Simulation summary

TaSiTe (P4/nmm) was studied in PBEsol, where its density equals 9.04 g/cm³ and its states at Fermi level equals 0.44 per eV per atom.
Within r2SCAN, EuCN2 (Pnma) is found to have a theoretical band gap of 0.52 eV.
Within r2SCAN, Ba2PdBi4 (Amm2) is found to have a magnetic moment of 0.00 μB per atom.
LaMgCu (P-62m) was studied in PBEsol with the coupling to phonons, where its Sommerfeld coefficient γ equals 12.20 mJ/(mol K²).
ScPd3H2 (I4/mmm) was studied in r2SCAN, where its phonon-limited resistivity at 300 K along the best direction in r2SCAN equals 11.78 μΩ cm, its ratio of the highest to the lowest resistivity by direction in r2SCAN equals 1.23, its phonon-limited resistivity at 77 K by Ziman's formula in r2SCAN equals 1.39 μΩ cm, its rise of the phonon-limited resistivity with temperature at 300 K equals 0.429 % per K, its Drude lifetime of the electrons at 300 K in r2SCAN equals 22.9 fs and its plasma energy in r2SCAN equals 4.13 eV.
Within r2SCAN+rVV10, Ba2HgO2I2 (C2/m) is found to have a theoretical least direct gap of 3.91 eV.
KNa2BN2 (I4/mmm) was studied in r2SCAN, where its density equals 2.26 g/cm³, its energy above competing phases equals -36 meV/atom and its cohesive energy equals 3.78 eV/atom.
CaIrO3-type NaZnF3 (temperature: 300) was studied in Boltzmann equation in r2SCAN, where its mean lattice thermal conductivity at 300 K by the Boltzmann equation in r2SCAN equals 2.80 W/(m K).
Within r2SCAN+rVV10, CaHSeI (Ima2) is found to have a density of 3.56 g/cm³ and a cohesive energy of 3.42 eV/atom.
BeV2O6 (I-42d) was studied in DD-r2SCANH, where its excess of the least direct gap over the band gap by DD-r2SCANH equals 0.00 eV.
Within a learned potential, on a structure that the potential relaxed and DFT didn't, Na3Zn2Sb2Cl (R-3m) is found to have a volume by a learned potential, on a structure that it relaxed and DFT didn't of 25.14 Å³ per atom, a formation energy by a learned potential, on a structure that it relaxed and DFT didn't of -0.794 eV per atom and an energy above rivals by a learned potential, on a structure that it relaxed and DFT didn't of 51 meV per atom.
ScBeSiAs (P4/nmm) was studied in PBEsol with the coupling to phonons, where its Sommerfeld coefficient γ equals 1.34 mJ/(mol K²).
Within r2SCAN, TlCuO2 (Cmcm) is found to have a hole mass in the lightest direction of 0.93 mₑ, a hole mass in the heaviest direction of 4.26 mₑ, a holes' distance to the next band at their edge of 0.65 eV, an electrons' least distance to the next band, among the states near their edge of 0.00 eV and a least vertical distance from the holes' band to the next, near its edge, in r2SCAN of 0.56 eV.
Within at 1064 nm, r2SCAN carried to HSE06's gap by Miller's rule, Li2TlBi3F16 (P-4) (wavelength: 1064) is found to have a largest phase-matched effective d at 1064 nm of 6.24 pm/V, a phase-matched d²/n³ at 1064 nm of 8.78 pm²/V², a powder's d at 1064 nm of 5.53 pm/V and a largest d for like polarisations at 1064 nm of 7.56 pm/V.
Within r2SCAN+rVV10, Cs5CuI4 (P4/m) is found to have a lowest optical vibration of 35 cm⁻¹, a highest vibration at Γ, with the longitudinal shift of 92 cm⁻¹ and a frequency of Cu in step with its own copies of 53 cm⁻¹.
Within r2SCAN, CeRuH3 (Pm-3m) is found to have a density of 7.77 g/cm³, an energy above competing phases of 59 meV/atom, a cohesive energy of 3.92 eV/atom and a states at Fermi level of 0.56 per eV per atom.
Within r2SCAN+rVV10, RaAsS3 (P21/c) is found to have a volume of 28.4 Å³ per atom.
defect chalcopyrite ZnGa2Te4 (temperature: 300, bands: hse06, carriers: electrons, doping: 19) was studied in phonons at Γ and the response to a field (r2SCAN+rVV10), where its static permittivity, as AMSET was given it equals 11.6 and its polar phonon's effective energy equals 24 meV.
Within r2SCAN, ScOF (P21/m) is found to have a density of 3.87 g/cm³, an energy above competing phases of 30 meV/atom and a cohesive energy of 6.63 eV/atom.
Within r2SCAN, Y4Ge3 (I-43d) is found to have a magnetic moment of 0.00 μB per atom.
Within PET-OMAD, K2HgSnTe4 (I-42m) is found to have a rise of pressure for each kelvin at fixed volume and 300 K by a learned potential of 1.84 MPa/K.
Na2SiTe4 (P-1) was studied in r2SCAN, where its density equals 3.77 g/cm³, its energy above competing phases equals 34 meV/atom and its cohesive energy equals 2.83 eV/atom.
BaOs2B2 (I4/mmm) was studied in PBEsol, where its volume equals 17.9 Å³ per atom.
Within BSE on r2SCAN, (NO2)BF4 (R3m) is found to have a linear dichroism of the N K edge of 23.338 Mb and a depth of the N K edge's first peak under the conduction band by the Bethe-Salpeter equation of 9.9 eV.